{"compound": "C-type yttria", "system": "H interstitial paired with a native O interstitial (H_i–O_i), charge 0, spin 1/2, about C1 symmetry, nucleus: Y with 7 O at 2.25 to 2.36 Å, 2.25 Å from the atom with the most spin", "method": "DD-PBE0 on HSE06 geometries", "remark": "this charge is never the stable one; the isotropic part lacks core polarization", "⁸⁹Y isotropic hyperfine coupling constant [MHz]": 8.54, "⁸⁹Y uniaxial hyperfine constant (A∥ − a_iso)/2 [MHz]": -0.56}